Calculated properties

zinc blende indium arsenide, substitutional boron on the arsenic site, charge state -2; PBEsol (remark: the host's gap nearly or wholly closes in this functional); harmonic boron–indium stretch constant for the 4 closest indium atoms 6.7 eV/Å²